Q: What does PBEsol on HSE06 geometries give for S on O's site next to a vacancy of Hf in monoclinic HfO2 in P21/c (charge -1, spin 1/2, on the O site with 3 Hf at a mean 2.08 Å, about C1 symmetry, nucleus: O with 3 Hf at 2.06 to 2.11 Å, 3.11 Å from the atom with the most spin) (remark: this charge is never the stable one)?
A: The a$_{iso}$(¹⁷O) is -11.5 MHz, the anisotropic ¹⁷O hyperfine coupling constant b (A∥ = a + 2b) is -5.34 MHz, the nuclear quadrupole coupling constant of ¹⁷O is 0.62 MHz and the site spin magnetisation (Voronoi-cell integration) is 0.043 electrons.

Task: estimate the HSE06 result for an Os substitutional on Al in alpha-Al$_2$O$_3$ (charge -2, spin 1/2, about C1 symmetry, nucleus: O with 4 Al at 1.84 to 2.05 Å, 4.78 Å from the atom with the most spin) (remark: this charge is never the stable one).
Answer: a$_{iso}$(¹⁷O) -10.6 MHz, anisotropic ¹⁷O hyperfine coupling constant b (A∥ = a + 2b) -1.17 MHz, nuclear quadrupole coupling constant of ¹⁷O 3.80 MHz, quadrupole asymmetry parameter 0.33, site spin magnetisation (Voronoi-cell integration) 0.008 electrons and site-projected net spin of s character (PAW sphere) 0.001 electrons